Computed values

According to r2SCAN + harmonic transition-state theory, diffusion of interstitial B in V (space group Im-3m) (remark: this method missed its lab check on diffusivities; run without spin, though r2SCAN would give the crystal moments) has a log₁₀[D(100 °C)/(m² s⁻¹)] of -13.4, a log₁₀[D(400 °C)/(m² s⁻¹)] of -10.1, a log₁₀[D(800 °C)/(m² s⁻¹)] of -8.6, a diffusion activation energy Q (from the slope of the Arrhenius plot at 400 °C) of 0.55 eV and a log10 of the diffusion pre-exponential factor D<sub>0</sub> (m²/s) at 400 °C of -6.0.

At the r2SCAN + harmonic transition-state theory level, diffusion of interstitial N in NiSi<sub>2</sub> (space group Fm-3m) (remark: not checked against measurements) shows a log₁₀[D(100 °C)/(m² s⁻¹)] of -11.0, a log₁₀[D(400 °C)/(m² s⁻¹)] of -8.9, a log₁₀[D(800 °C)/(m² s⁻¹)] of -8.1, a diffusion activation energy Q (from the slope of the Arrhenius plot at 400 °C) of 0.32 eV and a log10 of the diffusion pre-exponential factor D<sub>0</sub> (m²/s) at 400 °C of -6.5.

At the r2SCAN + harmonic transition-state theory level, diffusion of interstitial He in Ru<sub>2</sub>Al<sub>3</sub> (space group I4/mmm) (slowest direction, parallel to [001]) (remark: not checked against measurements; most of the impurity would be trapped at vacancies, so a measured diffusivity would be lower; reaching this path from the most stable site may cost more) shows a log₁₀[D(100 °C)/(m² s⁻¹)] of -22.0, a log₁₀[D(400 °C)/(m² s⁻¹)] of -14.7, a log₁₀[D(800 °C)/(m² s⁻¹)] of -11.4, a diffusion activation energy Q (from the slope of the Arrhenius plot at 400 °C) of 1.20 eV and a log10 of the diffusion pre-exponential factor D<sub>0</sub> (m²/s) at 400 °C of -5.7.

According to PBEsol + harmonic transition-state theory on rescaled r2SCAN geometries and vibrations, diffusion of interstitial O in NbSi<sub>2</sub> (space group P6<sub>2</sub>22) (slowest direction, parallel to [001]) (remark: not checked against measurements; reaching this path from the most stable site may cost more) has a log₁₀[D(100 °C)/(m² s⁻¹)] of -17.2, a log₁₀[D(400 °C)/(m² s⁻¹)] of -12.4, a log₁₀[D(800 °C)/(m² s⁻¹)] of -10.2, a diffusion activation energy Q (from the slope of the Arrhenius plot at 400 °C) of 0.80 eV and a log10 of the diffusion pre-exponential factor D<sub>0</sub> (m²/s) at 400 °C of -6.5.

At the PBEsol + harmonic transition-state theory on rescaled r2SCAN geometries and vibrations level, diffusion of interstitial S in TiAlN<sub>2</sub> (space group I4<sub>1</sub>/amd) (direction of highest diffusivity, parallel to the (001) plane, at equilibrium S replaces one N and pushes it off its site) (remark: not checked against measurements; the small cell strains the interstitial, raising its energy; the small cell strains the saddle, raising its energy; one saddle of the network is mostly a move of host atoms, with an assumed prefactor; a lower path may have been missed; most of the impurity would be trapped at vacancies, so a measured diffusivity would be lower) shows a log₁₀[D(100 °C)/(m² s⁻¹)] of -52.1, a log₁₀[D(400 °C)/(m² s⁻¹)] of -31.9, a log₁₀[D(800 °C)/(m² s⁻¹)] of -22.5, a diffusion activation energy Q (from the slope of the Arrhenius plot at 400 °C) of 3.37 eV and a log10 of the diffusion pre-exponential factor D<sub>0</sub> (m²/s) at 400 °C of -6.7.

At the r2SCAN + harmonic transition-state theory level, diffusion of interstitial O in Ti<sub>2</sub>AlN (space group P6<sub>3</sub>/mmc) (along the fastest diffusion direction, in the (001) plane) (remark: not checked against measurements; one saddle of the network is mostly a move of host atoms, with an assumed prefactor) shows a log₁₀[D(100 °C)/(m² s⁻¹)] of -28.7, a log₁₀[D(400 °C)/(m² s⁻¹)] of -18.5, a log₁₀[D(800 °C)/(m² s⁻¹)] of -13.7, a diffusion activation energy Q (from the slope of the Arrhenius plot at 400 °C) of 1.69 eV and a log10 of the diffusion pre-exponential factor D<sub>0</sub> (m²/s) at 400 °C of -5.8.

According to RPBE + harmonic transition-state theory on rescaled r2SCAN geometries and vibrations, O migration by the interstitial mechanism in NbB2 (space group P6/mmm) (in the slowest direction, along [001]) (remark: not checked against measurements; the real crystal is probably full of vacancies, unlike this ideal one; most of the impurity would be trapped at vacancies, so a measured diffusivity would be lower) has a log₁₀[D(100 °C)/(m² s⁻¹)] of -22.1, a log₁₀[D(400 °C)/(m² s⁻¹)] of -15.0, a log₁₀[D(800 °C)/(m² s⁻¹)] of -11.7, a diffusion activation energy Q (from the slope of the Arrhenius plot at 400 °C) of 1.19 eV and a log10 of the diffusion pre-exponential factor D<sub>0</sub> (m²/s) at 400 °C of -6.2.

According to RPBE + harmonic transition-state theory on rescaled r2SCAN geometries and vibrations, diffusion of interstitial Cl in NbC (space group Fm-3m) (in its equilibrium configuration Cl kicks out a host C atom and occupies its site) (remark: not checked against measurements; the small cell strains the interstitial, raising its energy; the small cell strains the saddle, raising its energy; a lower path may have been missed; most of the impurity would be trapped at vacancies, so a measured diffusivity would be lower; reaching this path from the most stable site may cost more) has a log₁₀[D(100 °C)/(m² s⁻¹)] of -61.3, a log₁₀[D(400 °C)/(m² s⁻¹)] of -37.5, a log₁₀[D(800 °C)/(m² s⁻¹)] of -26.5, a diffusion activation energy Q (from the slope of the Arrhenius plot at 400 °C) of 3.94 eV and a log10 of the diffusion pre-exponential factor D<sub>0</sub> (m²/s) at 400 °C of -8.0.

At the r2SCAN+rVV10 + harmonic transition-state theory on rescaled r2SCAN geometries and vibrations level, diffusion of interstitial He in WC (space group P-6m2) (along the [001] axis of maximum diffusivity) (remark: not checked against measurements) shows a log₁₀[D(100 °C)/(m² s⁻¹)] of -22.9, a log₁₀[D(400 °C)/(m² s⁻¹)] of -15.5, a log₁₀[D(800 °C)/(m² s⁻¹)] of -12.0, a diffusion activation energy Q (from the slope of the Arrhenius plot at 400 °C) of 1.23 eV and a log10 of the diffusion pre-exponential factor D<sub>0</sub> (m²/s) at 400 °C of -6.3.

At the r2SCAN+rVV10 + harmonic transition-state theory on rescaled r2SCAN geometries and vibrations level, diffusion of interstitial C in Ta (space group P4<sub>2</sub>/mnm) (direction of lowest diffusivity, approximately isotropic) (remark: the same calculation in r2SCAN missed its lab check on diffusivities) shows a log₁₀[D(100 °C)/(m² s⁻¹)] of -20.2, a log₁₀[D(400 °C)/(m² s⁻¹)] of -13.8, a log₁₀[D(800 °C)/(m² s⁻¹)] of -11.0, a diffusion activation energy Q (from the slope of the Arrhenius plot at 400 °C) of 1.03 eV and a log10 of the diffusion pre-exponential factor D<sub>0</sub> (m²/s) at 400 °C of -6.1.

According to r2SCAN + harmonic transition-state theory, an added fluorine atom in amorphous W<sub>2</sub>N (averaged over structural models, excluding tunneling) (remark: not checked against measurements; a cell of the glass isn't fully settled; the settled glass's own saddles weren't calculated, which makes the barrier unsure; a most stable site has a host atom moved to another place, and a lower one may have been missed; leaves out a cell with no converged saddle; for H in metallic glasses such barriers are mostly above the measured ones; a learned potential made the glass; may be off by several orders of magnitude) has a diffusion coefficient at 25 °C as log₁₀(D/(m²/s)) of -58.7, a diffusion coefficient at 100 °C as log₁₀(D/(m²/s)) of -48.3 and a diffusion coefficient at 400 °C as log₁₀(D/(m²/s)) of -29.9.

According to RPBE + harmonic transition-state theory on rescaled r2SCAN geometries and vibrations, diffusion of interstitial P in ZrSi<sub>2</sub> (space group Cmcm) (P replacing Si at rest, the Si atom expelled, D along [010] (slowest direction)) (remark: not checked against measurements; one saddle of the network is mostly a move of host atoms, with an assumed prefactor; a lower path may have been missed; most of the impurity would be trapped at vacancies, so a measured diffusivity would be lower) has a log₁₀[D(100 °C)/(m² s⁻¹)] of -39.7, a log₁₀[D(400 °C)/(m² s⁻¹)] of -25.1, a log₁₀[D(800 °C)/(m² s⁻¹)] of -18.3, a diffusion activation energy Q (from the slope of the Arrhenius plot at 400 °C) of 2.43 eV and a log10 of the diffusion pre-exponential factor D<sub>0</sub> (m²/s) at 400 °C of -6.9.

At the r2SCAN+rVV10 + harmonic transition-state theory on rescaled r2SCAN geometries and vibrations level, diffusion of interstitial H in TiTaN<sub>2</sub> (space group I4<sub>1</sub>/amd) (without tunneling correction, fastest direction, parallel to the (001) plane) (remark: not checked against measurements; the real crystal is probably full of vacancies, unlike this ideal one; most of the impurity would be trapped at vacancies, so a measured diffusivity would be lower) shows a log₁₀[D(100 °C)/(m² s⁻¹)] of -16.4, a log₁₀[D(400 °C)/(m² s⁻¹)] of -12.1, a log₁₀[D(800 °C)/(m² s⁻¹)] of -10.0, a diffusion activation energy Q (from the slope of the Arrhenius plot at 400 °C) of 0.73 eV and a log10 of the diffusion pre-exponential factor D<sub>0</sub> (m²/s) at 400 °C of -6.6.

At the r2SCAN+rVV10 + harmonic transition-state theory on rescaled r2SCAN geometries and vibrations level, diffusion of interstitial B in V<sub>2</sub>N (space group P-31m) (along the fastest diffusion direction, in the (001) plane) (remark: not checked against measurements; the lowest interstitial has a host atom off its site, which may take a high barrier to reach; in the undisturbed crystal it would dissolve less, bind to vacancies more strongly and perhaps move faster; one saddle of the network is mostly a move of host atoms, with an assumed prefactor) shows a log₁₀[D(100 °C)/(m² s⁻¹)] of -38.6, a log₁₀[D(400 °C)/(m² s⁻¹)] of -24.2, a log₁₀[D(800 °C)/(m² s⁻¹)] of -17.6, a diffusion activation energy Q (from the slope of the Arrhenius plot at 400 °C) of 2.39 eV and a log10 of the diffusion pre-exponential factor D<sub>0</sub> (m²/s) at 400 °C of -6.3.

At the PBEsol + harmonic transition-state theory on rescaled r2SCAN geometries and vibrations level, diffusion of interstitial F in Ta<sub>5</sub>N<sub>6</sub> (space group P6<sub>3</sub>/mcm) (along the [001] axis of maximum diffusivity) (remark: not checked against measurements; the real crystal is probably full of vacancies, unlike this ideal one; one saddle of the network is mostly a move of host atoms, with an assumed prefactor; most of the impurity would be trapped at vacancies, so a measured diffusivity would be lower) shows a log₁₀[D(100 °C)/(m² s⁻¹)] of -39.4, a log₁₀[D(400 °C)/(m² s⁻¹)] of -24.9, a log₁₀[D(800 °C)/(m² s⁻¹)] of -18.2, a diffusion activation energy Q (from the slope of the Arrhenius plot at 400 °C) of 2.41 eV and a log10 of the diffusion pre-exponential factor D<sub>0</sub> (m²/s) at 400 °C of -6.9.

At the r2SCAN + harmonic transition-state theory level, an added oxygen atom in amorphous Hf<sub>41</sub>Si<sub>11</sub>N<sub>48</sub> (averaged over structural models, excluding tunneling) (remark: not checked against measurements; an unconverged hop may be higher; the glass itself settled at a saddle, which makes this unsure; a most stable site has a host atom moved to another place, and a lower one may have been missed; for H in metallic glasses such barriers are mostly above the measured ones; a learned potential made the glass; may be off by several orders of magnitude) shows a diffusion coefficient at 25 °C as log₁₀(D/(m²/s)) of -54.9, a diffusion coefficient at 100 °C as log₁₀(D/(m²/s)) of -45.1 and a diffusion coefficient at 400 °C as log₁₀(D/(m²/s)) of -27.9.